{"compound": "Co(CO)2 adsorbed on Co/Si-terminated CoSi(100) precovered with 8.5 SiCl per nm²", "system": "1.17 nm² cell", "method": "rev-vdW-DF2", "remark": "the layer rearranges into a higher form than its reference, and a lower one may exist; the search may have missed a lower arrangement of the layer", "nearest-neighbour Co_ads–Si_surf distance [Å]": 2.24, "shortest bond from adsorbate Co to surface Co [Å]": 2.58, "nearest-neighbour C_ads–Co_surf distance [Å]": 1.86, "r_max(Co–C), adsorbate-internal bonds [Å]": 1.99, "r_max(C–O), adsorbate-internal bonds [Å]": 1.17}
{"compound": "Co(PF3)4 on the Si-terminated (111) surface of CoSi2", "method": "rev-vdW-DF2", "remark": "the surface itself rearranges", "nearest-neighbour Co_ads–Si_surf distance [Å]": 2.61, "r_max(Co–P), adsorbate-internal bonds [Å]": 2.10, "r_max(F–P), adsorbate-internal bonds [Å]": 1.59}